Simulation summary

HfSi, (100) film, about 14 Å thick, with Sc for the outermost Hf by optB88-vdW -> calculated band-gap energy 0.00 eV
Se4 Sn1 Ti1 (P3m1), As atom occupying a Se lattice site (site 3 of 4), 1 in 16 by r2SCAN+D3(BJ) -> lattice constant a 3.704 angstrom, unit-cell parameter c 12.17 angstrom, average of the 3 shortest interatomic distances from the doping site 2.557 angstrom, ΔV_atom/V_atom -1.268 %
Se3 Sr4 Te1 (Pm3̄m) by rSCAN -> hole conductivity effective mass (directional harmonic mean) 0.418 m0
F2 Sn1 (P4₁2₁2), (001) surface, 10.7 Å film by PBE0@PBE -> E_vac − E_VBM 6.81 eV
rhombohedral Sb₂Se₃, free-standing 2D crystal, 2 layers by LDA -> conduction band minimum below the vacuum level 4.96 eV; vs experiment: Sb2Se3 (Pnma): electron affinity = 4.15 eV
Hf1 Ni2 Si2 (I4/mmm), (100) surface, 7.5 Å film by PBE -> WF 4.68 eV
Al1 In1 Mg1 O4 (R3m), (112̄0) surface, 5.0 Å film by PBE0 -> E_vac − E_VBM 6.96 eV
Cd1 Mg1 S2 (P3m1), neutral native S interstitial, 36-atom cell, from the pure elements by r²SCAN (remark: doubtful) -> ΔE_f 1.38 eV
Co1 Ge1 Ni1 Si1 (P2₁), (100) surface, 4.6 Å film by PBE -> WF 4.69 eV
GaAlAsSb (Pm) by PBE -> heat of formation -0.25 eV atom⁻¹
Hf1 S4 Sn1 (Imma) by r²SCAN -> hole conductivity effective mass (directional harmonic mean) 0.741 m0
NiVTe4 (P21/m), (010) surface, 3.6 Å film by PBEsol -> mean nearest-neighbour distance 2.469 angstrom, film thickness t from the outermost nuclear positions 2.744 angstrom, smallest interatomic separation 2.442 angstrom